DFT results

When S on an Al site at the Al-terminated θ-CuAl2(001)/N-terminated WC-type TaN(0001) coincidence interface (solute occupying an Al site 2.3 Å from the interface plane, one per 1.08 nm², surface cells matched 3:15, rotated by 15°, TaN strained 0.1% and -3.7%) is calculated with r2SCAN (remark: not checked against measurements; an idealized interface, with no sites tried inside the TaN), the segregation energy relative to a substitutional site in bulk CuAl2 (negative = favorable segregation) is -0.75 eV.

We ran PBEsol on Ge substituting for Al at the (211) twin boundary in θ-CuAl2 (1 solute atom per 0.74 nm²) (remark: not checked against measurements) and found that its minimum segregation energy over all sites, relative to a substitutional site in bulk CuAl2 (negative if bound) is 0.00 eV.

We ran r2SCAN on Ti_Al at the Al-terminated θ-CuAl2(001)/O-terminated α-quartz SiO2(0001) coincidence interface (solute occupying an Al site 3.5 Å from the interface plane, one per 1.08 nm², surface cells matched 3:5, rotated by 15°, SiO2 strained 3.5% and -0.4%) (remark: not checked against measurements; an idealized interface, with no sites tried inside the SiO2; the partner has distorted) and found that its segregation energy relative to a substitutional site in bulk CuAl2 (negative = favorable segregation) is 0.12 eV.